First-principles data

Calculations on tetragonal In4AlAs5 in I-4m2, No. 119 with DFT (PBE) (remark: doubtful: the gap is so narrow that the bands may be crossed or inverted) yield a calculated minimum vertical band gap of 0.070 eV.
Calculations on tetragonal CdAs2 (cadmium diarsenide) in I4122, No. 98 ((001) biaxial strain, ε = +2%) with GLLB-SC yield a calculated minimum vertical band gap of 0.911 eV.